Calculated properties

Crystal & Space group & Case & Functional & Remark & Result \\
\hline
YSc6N7 & C2/m & -1% biaxial strain in the (010) plane & DFT-PBEsol & - & strain energy Es 3.625 meV/atom; mean in-plane stress σ∥ (positive = tensile) -4.818 GPa \\
hexagonal LiCl & P6_3mc & -2.4% biaxial strain in the (0001) plane, other dimensions held & MACE-MPA-0 (machine-learned potential) & - & strain energy Es 4.433 meV/atom; mean in-plane stress σ∥ (positive = tensile) -1.436 GPa \\
trigonal Na3TaNb2O9 & P-3m1 & +1% biaxial strain in the (0001) plane & DFT-PBE & - & strain energy Es 2.207 meV/atom; mean in-plane stress σ∥ (positive = tensile) 2.922 GPa \\
trigonal WMoS3Se & P3m1 & -3% biaxial strain in the (0001) plane & GFN1-xTB (tight binding) & - & strain energy Es 21.50 meV/atom; mean in-plane stress σ∥ (positive = tensile) -6.818 GPa \\
h-BN & - & -3% uniaxial strain along [1-100] & DFT (LDA) & - & strain energy Es 21.83 meV/atom; longitudinal stress in uniaxial tension (+) or compression (−) -26.87 GPa \\
CdHgTe2 & P3m1 & +0.5% biaxial strain in the (0001) plane & Stillinger-Weber (force field) & - & strain energy Es 0.397 meV/atom; mean in-plane stress σ∥ (positive = tensile) 0.382 GPa \\
GeSi5 & P3m1 & +2.25% biaxial strain in the (0001) plane, other dimensions held & optB88-vdW & - & strain energy Es 13.47 meV/atom; mean in-plane stress σ∥ (positive = tensile) 4.348 GPa \\
monoclinic SrLa2P2Cl2 & Cc & +0.5% biaxial strain in the (001) plane & DFT-PBEsol & - & strain energy Es 0.167 meV/atom; mean in-plane stress σ∥ (positive = tensile) 0.279 GPa \\
tetragonal ordered Na2S0.5Se0.5 & P4/mmm & +2% biaxial strain in the (001) plane & PET-MAD-S 1.6 (machine-learned potential) & - & strain energy Es 3.313 meV/atom; mean in-plane stress σ∥ (positive = tensile) 1.064 GPa \\
cubic SrHF & F-43m & -1.5% biaxial strain in the (001) plane & DFT-PBE & - & strain energy Es 2.426 meV/atom; mean in-plane stress σ∥ (positive = tensile) -1.565 GPa \\
orthorhombic AgAu2Sn & Pmm2 & +2.4% uniaxial strain along [010] & DFT-PBEsol & doubtful: the k-mesh, or the interpolation on it, may be too coarse & strain energy Es 1.965 meV/atom; longitudinal stress in uniaxial tension (+) or compression (−) 0.916 GPa \\
Ni3O4 spinel & - & +1% biaxial strain in the (001) plane & PET-OMat-S (machine-learned potential) & - & strain energy Es 0.083 meV/atom; mean in-plane stress σ∥ (positive = tensile) 0.502 GPa \\
monoclinic Cs2Ge2Br3I3 & Cm & -3.6% biaxial strain in the (001) plane, other dimensions held & DFT-PBEsol & doubtful & strain energy Es 15.02 meV/atom \\
rhombohedral LaScBiAlO6 & R3 & -3.6% uniaxial strain along [1-100] & DFT-PBE & - & strain energy Es 10.45 meV/atom; longitudinal stress in uniaxial tension (+) or compression (−) -6.768 GPa \\
zircon-type GdVO4 & - & +2% biaxial strain in the (001) plane & SevenNet-0 (machine-learned potential) & - & strain energy Es 6.519 meV/atom; mean in-plane stress σ∥ (positive = tensile) 3.499 GPa \\
cubic ThO2 & Fm-3m & -1% biaxial strain in the (001) plane & PBEsol+D3(BJ)-ATM & - & strain energy Es 3.760 meV/atom; mean in-plane stress σ∥ (positive = tensile) -4.293 GPa \\